Computed values

DD-RSH-CAM gives a vanadium-on-In substitution in InAl7N8 (Cm, monoclinic) (alloy with ordered site occupancies) a nearest-neighbour distance dNN of V (neighbour: N), charge +2 of 1.80 Å, an off-centre displacement of the V atom at charge +2 of 0.02 Å, a nearest-neighbour distance dNN of V (neighbour: N), charge +1 of 1.86 Å, an off-centre displacement of the V atom at charge +1 of 0.04 Å, a nearest-neighbour distance dNN of V (neighbour: N), charge 0 of 1.95 Å and an off-centre displacement of the V atom at charge 0 of 0.04 Å. DFT-HSE06 predicts that vanadium on Mo's site in free-standing monolayer MoSi2N4 (remark: such sites, shapes and spins missed their lab check) has a d_min(V–N) in charge state -1 of 2.03 Å and a Bader partial charge on the V atom, cell charge -1 of 1.76 e.